DFT results

Q: What does r2SCAN meta-GGA give for LaBiO2S [P3m1] (remark: signs depend on the cell's orientation)?
A: The Pockels coefficient (r51) is -8.89 pm/V, the Pockels coefficient (r13) is -7.31 pm/V, the Pockels coefficient (r33) is -1.38 pm/V and the Pockels coefficient (r22) is 0.12 pm/V.